Crystal & System & Theory & Remark & Excess energy of the equally strained parent bulk over the zero-strain bulk monoclinic polymorph (P21/c) [meV per cation] \\
\hline
a free-standing (110) film of 6 cation layers cut from tetragonal (P42/nmc) HfO2 & indexed on a 3.6 × 3.6 × 5.2 Å cell, at +3% biaxial strain, bare, held to its symmetry & LDA on r²SCAN+rVV10 geometries & not checked against measurements & 238.9 \\